Al at the Σ17 (530)[001] symmetric tilt grain boundary in bcc Mo (substituting for Mo, 1.15 solute atoms per nm²) was studied in r2SCAN, where its shortest Al-Mo distance equals 2.70 Å, its Bader charge of the Al solute equals 0.93 e and its expansion normal to the boundary, relative to the clean one equals -0.01 Å.